Calculations on gaseous Cu(CH3N(CH3)CH2CH(CH2)O)(dmap) (dmap: 1-dimethylamino-2-propoxide) with ωB97M-V//ωB97X-D3(BJ) (remark: a species has a lower, rearranged form) yield an energy of the triplet relative to the singlet of 16.6 kJ/mol. Calculations on gaseous Rh(CH3CH2O)Cl2 with r²SCAN-D4//ωB97X-D3(BJ) yield an energy of the triplet relative to the singlet of -1.1 kJ/mol.